First-principles data

formula; space group; theory; result
Rb3Ca2VW2O12; C2/c; r2SCAN; B_0 38 GPa
HgPtO₂; C2/m; r2SCAN+rVV10; magnetic moment per atom 0.00 Bohr magnetons per atom